We ran r²SCAN on InAl₂N₃(112̄0) surface [P3m1, #156] (9.8 Å thick layer) and found that its E_vac − E_VBM is 5.31 eV. When NaScZn₄N₄(100) surface [P2/m, #10] (17.3 Å thick layer) is calculated with PBE, the E_vac − E_VBM is 3.38 eV. When the (11-20) surface of HgCd2ZnO4 [P3m1] (6.9 Å film) is calculated with vdW-DF2, the E_vac − E_VBM is 5.93 eV. We ran HSE06@PBE on a sheet of W2MoS6 [Cm] (3 layers) (remark: doubtful) and found that its E_vac − E_VBM is 5.40 eV.